First-principles data

hydrogen at the Σ7 (321)[-111] symmetric tilt grain boundary in body-centered cubic molybdenum, one segregated atom for every 0.93 nm² of boundary
functional: r²SCAN
remark: this method missed its lab check
ΔE_seg for the lowest-energy segregation site, bulk Mo interstitial reference (negative = attractive): -0.81 eV

RhAl [Pm-3m], Si on Al's site
functional: RPBE
remark: not checked against measurements
E_f − E_f,min for Si sites, Rh-rich limit bounded by zero native defect formation energy: 0.00 eV
E_f − E_f,min for Si sites, Al-rich limit bounded by zero native defect formation energy: 0.00 eV
ΔEf relative to the most stable Si site (midpoint chemical potentials): 0.00 eV

CHCOH on Ir(211)
functional: r2SCAN+rVV10//rev-vdW-DF2
remark: the same calculation in rev-vdW-DF2 missed its lab check on binding energies
harmonic Gibbs free energy of adsorption at 10 Pa and 200 °C: -3.11 eV
harmonic Gibbs free energy of adsorption at 10 Pa and 300 °C: -2.82 eV
harmonic Gibbs free energy of adsorption at 10 Pa and 400 °C: -2.54 eV

monoclinic HfO2 [P21/c], Zr on Hf's site next to a vacancy of O, on the O site with 3 Hf neighbours at a mean 2.08 Å, net spin 0 μB at charge +2 and 1 μB at charge +1
functional: HISS
remark: from an extrapolated curve; such barriers missed their lab check, and real ones can be far lower
ΔEb for electron capture, q = +2 (classical, from potential energy curves along the configuration coordinate): 0.29 eV

an isolated pair of neutral He and Fe atoms, lowest electronic state found, relative to the separate atoms
functional: scalar-relativistic ωB97M-V
remark: not checked against measurements
energy relative to the separated atoms at R = 0.25 Å: 754.5 eV
energy relative to the separated atoms at R = 0.3 Å: 492.0 eV
energy relative to the separated atoms at R = 0.35 Å: 331.5 eV
energy relative to the separated atoms at R = 0.4 Å: 230.3 eV
energy relative to the separated atoms at R = 0.45 Å: 164.7 eV
energy relative to the separated atoms at R = 0.5 Å: 121.0 eV

α-gallium nitride, Fe_i defect, charge +3, spin 5/2, about C3v symmetry, nucleus: N with 1 Fe at 1.94 Å and 4 Ga at 2.05 to 2.15 Å, 1.94 Å from the atom with the most spin, mean of 3 alike
functional: r2SCAN on HSE06 geometries
remark: in a test radical the isotropic part was over 25% off the all-electron value
isotropic ¹⁴N hfcc: 7.06 MHz
dipolar hyperfine coupling T of ¹⁴N (A∥ = A_iso + 2T): -0.26 MHz

methylated amorphous SiO2 (a model of SiOCH), with 2.8 Si-CH3 and 1.4 OH per nm², reaction O-H* + Si(OH)(OtBu)3 → O-Si(OH)(OtBu)2* + tBuOH (Si(OH)(OtBu)3 = tris(tert-butoxy)(hydroxy)silane), 1.45 nm² cell, gas at 10 Pa
functional: transition-state theory on HSE06-D3(BJ)//r2SCAN+rVV10
remark: r2SCAN+rVV10 missed its lab check on sticking probabilities; one patch of a glass that a learned potential made; the slab may have a lower form
log10(net TOF / s⁻¹) at 150 °C, without competing reactions: -5.4
log10(net TOF / s⁻¹) at 250 °C, without competing reactions: -5.2
log10(net TOF / s⁻¹) at 350 °C, without competing reactions: -5.0
log10(net TOF / s⁻¹) at 450 °C, without competing reactions: -4.9

MeNH2 adsorbed on Si(111), with one H on each top Si atom, molecular adsorption, coverage 0.87 nm⁻²
functional: r2SCAN+rVV10
net Bader charge of the adsorbate: 0.01 e
vacuum level shift ΔE_vac due to adsorption: -0.41 eV

clean (100) surface of TiN, reaction [C6H5N]H* + WF6 → [C6H5N]WF5* + HF at a full inhibitor layer of aniline (bound by aniline → C6H6N* + ½ H2; 4.5 per nm²), less one molecule per cell,, supercell area of 1.78 nm²
functional: r2SCAN+rVV10
remark: not checked against measurements
reaction energy from the separated reactants to the adsorbed products: -1.71 eV
net reaction energy with reactants and products at infinite separation: -1.12 eV

gaseous Cr(PF3)4
functional: r2SCAN-D4//PBE0-D3(BJ)
energy of the quintet relative to the singlet: 37.1 kJ/mol
ΔEST (ET − ES): 42.8 kJ mol⁻¹

amorphous InGaZnO4 generated with a cooling rate of 270 K/ps, O atom (bonded to 1 In, 1 Ga and 2 Zn; 3.98 Å from the defect) at interstitial H (charge -1; as a hydroxyl; nearest metals Ga at 2.6 Å, Zn at 2.6 Å, Ga at 2.7 Å, Zn at 2.7 Å and In at 3.0 Å)
functional: r²SCAN
remark: such values missed their lab check; a learned potential made the glass; it may ionize in a larger cell; metals trap two of the electrons, and in HSE06 such forms are almost never as stable as charge +1; includes a lasting rearrangement of the glass
¹⁷O quadrupole coupling constant (C_Q): -3.11 MHz
EFG tensor asymmetry: 0.67

β-Ga2O3 (C2/m) with substitutional S_O at a concentration of 1.6×10²¹ cm⁻³ (2.78% of O sites), periodic array of neutral dopants, site beside 3 Ga (1 of them tetrahedral), at the undoped r2SCAN lattice, no spin-orbit coupling
functional: TASK on r2SCAN geometries
remark: not checked against measurements; the valence band edge is ill-defined
theoretical mean energy of the S p level in the gap (above the valence band edge): 0.39 eV
theoretical bottom of the S p level in the gap (above the valence band edge): 0.21 eV
theoretical top of the S p level in the gap (above the valence band edge): 0.52 eV
occupancy of the S p level in the band gap: 100 %
share on S of the S p level in the gap: 32 %